Computed values

Crystal; Symmetry; expt.; Functional; Energy above hull [meV/atom]; Cohesive energy [eV/atom]; Density [g/cm³]
monoclinic Zn₂TiO₄ (dizinc titanate); C2/m, #12; Zn2TiO4 (spinel, Fd-3m): density = 5.12 g/cm³; r²SCAN; 72; 5.01; 5.12